DFT results

r2SCAN gives a neutral Hf-on-Sn antisite in HfSnSi2O8 (space group Cmmm) (48-atom cell, from the pure elements) (remark: doubtful: it includes the strain energy of another functional's geometry) a formation energy of -5.85 eV. PBEsol predicts that a neutral Nb-on-Mo antisite defect (Nb(Mo)) (next to 3 C and 3 N) in NbMo3C2N2 (space group P-6m2) (vs. pure elements, 32 atoms/cell) has a formation energy of -0.79 eV. r²SCAN+rVV10 predicts that neutral interstitial Cu (Cu(i)) in CuI2O6 (space group P2_1/m) (vs. pure elements, 36 atoms/cell) has a formation energy of 0.83 eV. SevenNet-l3i5 (machine-learned potential) predicts that the neutral Ni vacancy (V(Ni)) in Nb3Ni (space group Pm-3n) (supercell of 32 atoms, under nickel-rich conditions) has a formation energy of 3.06 eV. PBEsol predicts that the neutral O vacancy (V(O)) in BaSbAsO6 (space group P312) (vs. pure elements, 27 atoms/cell) has a formation energy of 3.20 eV. AM05 gives a neutral Ga-on-Mg antisite in Ca2Mg3Ga (space group R-3m) (24-atom cell, from the pure elements) (remark: doubtful: it includes the strain energy of another functional's geometry) a formation energy of -0.58 eV. HSE06 gives the neutral Se vacancy (V(Se)) in Zr6CoSe2 (space group P31m) (vs. pure elements, 27 atoms/cell) (remark: doubtful: it includes the strain energy of another functional's geometry) a formation energy of 5.00 eV. HSE06 predicts that the neutral Ta vacancy (V(Ta)) (site 1 of 3) in Ta3W3C2N4 (space group P3m1) (vs. pure elements, 48 atoms/cell) (remark: doubtful: it includes the strain energy of another functional's geometry) has a formation energy of 3.63 eV. SCAN gives the neutral Ir vacancy (V(Ir)) in IrInO4 (space group I4_1md) (vs. pure elements, 24 atoms/cell) (remark: doubtful: it includes the strain energy of another functional's geometry) a formation energy of 6.28 eV. HSE06 predicts that the neutral Mo vacancy (V(Mo)) in MoRh2Al (space group P4/mmm) (vs. pure elements, 32 atoms/cell) (remark: doubtful: it includes the strain energy of another functional's geometry) has a formation energy of 3.50 eV. vdW-DF gives a neutral Cu-on-Rh antisite defect (Cu(Rh)) in RhCu2Al4 (space group Cmmm) (vs. pure elements, 42 atoms/cell) (remark: doubtful: it includes the strain energy of another functional's geometry) a formation energy of 1.97 eV. LDA predicts that a neutral interstitial C atom (C(i)) in Mn2Fe3Ga3 (space group Pmmm) (vs. pure elements, 32 atoms/cell) (remark: doubtful: it includes the strain energy of another functional's geometry) has a formation energy of -1.10 eV. SOGGA predicts that a neutral Cu-on-Mg antisite (site 1 of 2) in Mg4Pt5Cu (space group P4/mmm) (40-atom cell, from the pure elements) (remark: doubtful: it includes the strain energy of another functional's geometry) has a formation energy of 1.39 eV. r²SCAN+SOC gives the neutral Hf vacancy (V(Hf)) (site 3 of 3) in Hf3TaNb3C7 (space group Cm) (vs. pure elements, 42 atoms/cell) (remark: doubtful: it includes the strain energy of another functional's geometry) a formation energy of 6.49 eV. r²SCAN+SOC predicts that the neutral Ti vacancy (V(Ti)) (site 1 of 2) in Ti3Ta2NbRu6 (space group I4/mmm) (vs. pure elements, 24 atoms/cell) (remark: doubtful: it includes the strain energy of another functional's geometry) has a formation energy of 1.84 eV. PBEsol predicts that a neutral In vacancy (site 2 of 4) in In4Ga3P6As (space group Imm2) (28-atom cell, from the pure elements) has a formation energy of 4.09 eV.